r2SCAN meta-GGA predicts that CuRhBaSb₂ in P4/nmm, no. 129 has a resistivity times mean free path along worst axis of 97.3 ×10⁻¹⁶ Ω m².

r2SCAN+rVV10 predicts that Th(NO₃)₂(OH)₂·2H₂O in C2/c, no. 15 has a field gradient Vzz (Th) of 31.1 ×10²¹ V/m², a field gradient's asymmetry (Th) of 0.09, a quadrupole coupling size (Th) of 2336 MHz, a highest NQR line (Th) of 700 MHz, a field gradient Vzz (N) of 0.54 ×10²¹ V/m² and a field gradient's asymmetry (N) of 0.93.

r2SCAN shifted to the HSE06 gap gives CoGdH₆ in R3̄m, no. 166 a refractive index at long wavelengths of 2.47, an electronic permittivity of 6.12, a refractive index at 589 nm of 2.60, a birefringence at long wavelengths of 0.067, a birefringence at 589 nm of 0.084 and a Abbe number of 16.

r2SCAN meta-GGA gives YCa₃S₄ in Cmmm, no. 65 a states at the Fermi level per eV per atom of its element (Ca 3d) of 0.24, a states at the Fermi level per eV per atom of its element (Y 4d) of 0.81 and a states at the Fermi level per eV per atom of its element (S 3p) of 0.032.

r2SCAN+rVV10 predicts that Ag₂TlNaCl₆ in R3, no. 146 has a mean Bader charge (Na) of 0.88 e, a mean Bader charge (Tl) of 1.39 e, a mean Bader charge (Ag) of 0.63 e and a mean Bader charge (Cl) of -0.59 e.

r2SCAN meta-GGA gives AlCu₃Pt₄ in I4/mmm, no. 139 (remark: metallic, and in good metals electrons carry most of the heat) a bulk over shear modulus of 3.12, a longitudinal sound speed of 4.48 km/s, a transverse sound speed of 2.12 km/s, a mean sound speed of 2.39 km/s, a Debye temperature of 298 K and a minimum lattice thermal conductivity of 0.85 W/(m K).

r2SCAN meta-GGA predicts that Zn₂Au₅Sr in Immm, no. 71 has a mean Bader charge (Sr) of 1.49 e, a mean Bader charge (Au) of -0.49 e and a mean Bader charge (Zn) of 0.47 e.

r2SCAN meta-GGA gives PtZn2Ga in C2/m a unscreened plasma energy of free electrons of 5.77 eV, a least unscreened plasma energy over polarisations of 4.55 eV, a lowest plasmon of 14.35 eV, a sunlight absorbed by an opaque piece of 41 %, a daylight through a 10 nm film of 23 % and a width of hyperbolic range of 0.00 eV.

r2SCAN meta-GGA predicts that AgPd₆Ni in P4/mmm, no. 123 has a nearest neighbours (Ni–Pd) of 2.68 Å, a nearest neighbours (Pd–Pd) of 2.68 Å and a nearest neighbours (Pd–Ag) of 2.77 Å.

r2SCAN meta-GGA gives Sc2Ru2In in Immm a colour CIELAB (L*) of 78, a colour CIELAB (a*) of 1, a colour CIELAB (b*) of 0.00 and a colour CIELAB (C*) of 2.

r2SCAN+rVV10 shifted to the HSE06 gap predicts that RbLiTcCl6 in P-31c has a refractive index at long wavelengths of 1.80, an electronic permittivity of 3.25, a refractive index at 589 nm of 1.86, a birefringence at long wavelengths of 0.017, a birefringence at 589 nm of 0.028 and a Abbe number of 17.

HSE06 hybrid DFT gives Na₂SnC₄O₈ in C2/c, no. 15 a computed least direct gap of 4.14 eV, a computed band gap with spin-orbit coupling of 4.10 eV and a computed least direct gap with spin-orbit coupling of 4.14 eV.

r2SCAN meta-GGA gives Ce2CoIn8 in P4/mmm a width of hyperbolic range of 0.00 eV and a mean interband ε2 from 800 to 2500 nm of 46.

r2SCAN meta-GGA gives Cu₂NdLaO₄ in P3̄m1, no. 164 an electron mass (in the ab plane) of 0.77 m_e and an electron mass (along c) of 1.2 m_e.

r2SCAN+rVV10 gives GaIn₃Te₄ in I4̄2m, no. 121 an interband ε2 (3 eV) of 23 and an interband ε2 (5 eV) of 8.8.

r2SCAN+rVV10 predicts that C₁₈H₁₂N₂NiO₄ in C2/m, no. 12 has an energy above hull of 198 meV/atom, a cohesive energy of 5.42 eV/atom and a density of 1.60 g/cm³.

r2SCAN+rVV10 predicts that SnSiSe₃ in P3̄1m, no. 162 has an electrons per atom (filled shells, Sn 5s) of 1.7, a band centre from the Fermi level (filled shells, Sn 5s) of -6.46 eV, an electrons per atom (filled shells, Sn 5p) of 1.9, an electrons per atom (filled shells, Si 3p) of 2.4, an electrons per atom (filled shells, Se 4p) of 4.4 and a band centre from the Fermi level (filled shells, Se 4p) of -3.24 eV.

r2SCAN meta-GGA gives Cu₃MgBa₂As₄ in P4̄m2, no. 115 an electrons per atom (filled shells, As 4p) of 4.4 and a band centre from the Fermi level (filled shells, As 4p) of -2.90 eV.

r2SCAN meta-GGA predicts that MgScYLa in F4̄3m, no. 216 has a mean Bader charge (La) of 0.41 e, a mean Bader charge (Y) of 0.85 e, a mean Bader charge (Sc) of -1.28 e and a mean Bader charge (Mg) of 0.02 e.

r2SCAN meta-GGA gives YPtZnAl2 in I4mm an absorption of a small sphere in water (400 to 700 nm) of 20 μm²/μm³ and an absorption of a small sphere in water (700 to 1350 nm) of 4.7 μm²/μm³.

r2SCAN meta-GGA predicts that Pd₂Mg₉Sr in I4₁/amd, no. 141 has a nearest neighbours (Mg–Pd) of 2.81 Å, a nearest neighbours (Mg–Mg) of 2.91 Å and a nearest neighbours (Sr–Mg) of 3.70 Å.

r2SCAN meta-GGA gives wolframite-type MgWO4 in P2/c a mean Bader basin volume (Mg) of 4.7 Å³, a mean Bader basin volume (W) of 8.8 Å³ and a mean Bader basin volume (O) of 13.0 Å³.

r2SCAN meta-GGA predicts that Ag₅RhSc₆ in Cmmm, no. 65 has a volume of 19.3 Å³ per atom.

r2SCAN meta-GGA predicts that Sn₃Ba in P6₃/mmc, no. 194 has a colour CIELAB (L*) of 81, a colour CIELAB (a*) of 4, a colour CIELAB (b*) of -2 and a colour CIELAB (C*) of 4.

r2SCAN+rVV10 gives ZrTe in P4/nmm, no. 129 an electrons per atom (filled shells, Zr 4d) of 3.2, a band centre from the Fermi level (filled shells, Zr 4d) of -2.62 eV, an electrons per atom (filled shells, Te 5s) of 1.7, a band centre from the Fermi level (filled shells, Te 5s) of -12.45 eV, an electrons per atom (filled shells, Te 5p) of 4.3 and a band centre from the Fermi level (filled shells, Te 5p) of -4.18 eV.

r2SCAN+rVV10 gives TlHg2AlCl4 in P1 an electron mass (at 24° from the normal to the ac plane) of 0.38 m_e, an electron mass (at 21° from a) of 0.66 m_e and an electron mass (at 22° from [011]) of 1.2 m_e.

r2SCAN+U predicts that VNbTaO₆ in P3̄1c, no. 163 has an electrons per atom (filled shells, Ta 5d) of 2.4, a band centre from the valence band top (filled shells, Ta 5d) of -6.08 eV, an electrons per atom (filled shells, Nb 4d) of 2.5, a band centre from the valence band top (filled shells, Nb 4d) of -6.06 eV, an electrons per atom (filled shells, V 3d) of 3.4 and a band centre from the valence band top (filled shells, V 3d) of -1.39 eV.

r2SCAN meta-GGA gives HfP in R3m, no. 160 a mean interband ε2 from 800 to 2500 nm of 35.

r2SCAN+rVV10 gives Cs2Zn3GeP4 in C222 an electrons per atom (filled shells, Cs 5p) of 6.0, a band centre from the valence band top (filled shells, Cs 5p) of -9.01 eV, an electrons per atom (filled shells, Zn 3d) of 10, a band centre from the valence band top (filled shells, Zn 3d) of -7.14 eV, an electrons per atom (filled shells, Ge 4s) of 1.3 and a band centre from the valence band top (filled shells, Ge 4s) of -9.95 eV.

r2SCAN+rVV10 predicts that MnBeRb₂S₄ in Fddd, no. 70 has a field gradient Vzz (Rb) of 2.90 ×10²¹ V/m², a field gradient's asymmetry (Rb) of 0.14, a quadrupole coupling size (Rb) of 9.37 MHz, a highest NQR line (Rb) of 4.70 MHz, a field gradient Vzz (Be) of 0.013 ×10²¹ V/m² and a field gradient's asymmetry (Be) of 0.36.

r2SCAN meta-GGA gives FeMnB₃ in Cmcm, no. 63 a shear modulus of 170 GPa, a Young's modulus of 408 GPa, a Poisson ratio of 0.20, a density of 6.04 g/cm³, a hydrostatic bulk modulus of 219 GPa and a universal anisotropy index of 0.18.

HSE06 hybrid DFT predicts that CuSbO₃F in P1̄, no. 2 has a sizes of the largest moments within atomic spheres (Cu) of 0.75 μB.